Simulation summary

Al impurity at the bcc Mo Σ9 (114)[1-10] symmetric tilt GB, substitutional solute on the Mo site, 2.37 atoms nm⁻²
functional: LAK + Landauer transport
remark: the same calculation in r2SCAN missed its lab check on pure metals' clean boundaries; may not be converged
increase in resistance-area product over the clean boundary: -0.026 fΩ m²
specific resistance: 0.932 fΩ m²
mean reflection coefficient for electrons: 52.5 %
areal Landauer conductance: 0.5628 ×10¹⁵ S/m²

P substituting for Sc at the Σ3 (112)[1-10] symmetric tilt grain boundary in L12 Al3Sc, 1.22 solute atoms per nm²
functional: r2SCAN + Landauer transport
remark: this method missed its lab check on pure metals' clean boundaries; may not be converged
increase in resistance-area product over the clean boundary: 0.010 fΩ m²
specific resistance: 1.79 fΩ m²
mean reflection coefficient for electrons: 50.1 %
areal Landauer conductance: 0.2803 ×10¹⁵ S/m²

B solute at the Rh Σ5(310)[001] STGB (fcc), interstitially segregated, 1.09 solute atoms per square nanometre
functional: PBEsol + Landauer transport
remark: the same calculation in r2SCAN missed its lab check on pure metals' clean boundaries; may not be converged
increase in resistance-area product over the clean boundary: 0.004 fΩ m²
specific resistance: 0.547 fΩ m²
mean reflection coefficient for electrons: 56.3 %
areal Landauer conductance: 1.028 ×10¹⁵ S/m²

P substituting for Al at the Σ3 (112)[1-10] symmetric tilt grain boundary in CsCl-type NiAl, 4.98 solute atoms per nm²
functional: PBEsol + Landauer transport
remark: the same calculation in r2SCAN missed its lab check on pure metals' clean boundaries; may not be converged
increase in resistance-area product over the clean boundary: 0.282 fΩ m²
specific resistance: 0.563 fΩ m²
mean reflection coefficient for electrons: 37.2 %
areal Landauer conductance: 0.6608 ×10¹⁵ S/m²

symmetric Σ5 [001] tilt grain boundary on the (210) plane of CsCl-type RuAl containing Al in place of Ru, solute concentration per unit boundary area: 2.51 nm⁻²
functional: PBEsol + Landauer transport
remark: the same calculation in r2SCAN missed its lab check on pure metals' clean boundaries; may not be converged
increase in resistance-area product over the clean boundary: 0.58 fΩ m²
specific resistance: 2.28 fΩ m²
mean reflection coefficient for electrons: 75.3 %
areal Landauer conductance: 0.3307 ×10¹⁵ S/m²

F-doped asymmetric (10 -6 -4 1)/(8 -6 -2 -9) grain boundary (70°) in hcp Ru, lowest-energy structure located, 7.94 solutes per nm²
functional: PBEsol + Landauer transport
remark: the same calculation in r2SCAN missed its lab check on pure metals' clean boundaries; the solute changed the boundary's structure; a lower structure may exist
increase in resistance-area product over the clean boundary: 0.373 fΩ m²
specific resistance: 1.14 fΩ m²
mean electron reflectivity seen from the (10 -6 -4 1) grain: 61.8 %
mean electron reflectivity seen from the (8 -6 -2 -9) grain: 66.4 %
areal Landauer conductance: 0.5641 ×10¹⁵ S/m²

P_Si substitutional defect at the (011) twin boundary of MnP-type NiSi, solute concentration per unit boundary area: 1.51 nm⁻²
functional: r2SCAN + Landauer transport
remark: this method missed its lab check on pure metals' clean boundaries; may not be converged
increase in resistance-area product over the clean boundary: -0.040 fΩ m²
specific resistance: 1.80 fΩ m²
mean reflection coefficient for electrons: 50.3 %
areal Landauer conductance: 0.2797 ×10¹⁵ S/m²

Ti at the Σ5 (210)[001] symmetric tilt grain boundary in fcc Cu, substituting for Cu, 7.0 solute atoms per nm²
functional: PBEsol + Landauer transport
remark: the same calculation in r2SCAN missed its lab check on pure metals' clean boundaries; the solute changed the boundary's structure; may not be converged; the boundary changed form in its last relaxation
increase in resistance-area product over the clean boundary: 0.6 fΩ m²
specific resistance: 0.739 fΩ m²
mean reflection coefficient for electrons: 46.1 %
areal Landauer conductance: 0.6246 ×10¹⁵ S/m²

Al at the Σ11 (113)[1-10] symmetric tilt grain boundary in fcc Ir, substitutional solute on the Ir site, 1.17 atoms nm⁻²
functional: LAK + Landauer transport
remark: the same calculation in r2SCAN missed its lab check on pure metals' clean boundaries; may not be converged
increase in resistance-area product over the clean boundary: 0.076 fΩ m²
specific resistance: 0.375 fΩ m²
mean reflection coefficient for electrons: 42.9 %
areal Landauer conductance: 1.144 ×10¹⁵ S/m²

Cu substituting for Al at the asymmetric 31° grain boundary (-5 -3 4)/(-3 2 1) in θ-CuAl2, 3.63 antisite defects per nm², lowest-energy structure found
functional: PBEsol + Landauer transport
remark: the same calculation in r2SCAN missed its lab check on pure metals' clean boundaries; includes any change in the boundary's own structure
increase in resistance-area product over the clean boundary: 0.118 fΩ m²

interstitial O at the asymmetric 35.4° grain boundary (1 -4 1)/(-11 -4 5) (Σ27) in bcc W, site ranked 2 of 88 from the most stable by a learned potential, 0.78 solute atoms per nm²
functional: LAK + Landauer transport
remark: the same calculation in r2SCAN missed its lab check on pure metals' clean boundaries; the solute changed the boundary's structure
increase in resistance-area product over the clean boundary: 0.212 fΩ m²
specific resistance: 1.87 fΩ m²
mean electron reflectivity seen from the (1 -4 1) grain: 59.1 %
mean electron reflectivity seen from the (-11 -4 5) grain: 57.5 %
areal Landauer conductance: 0.3122 ×10¹⁵ S/m²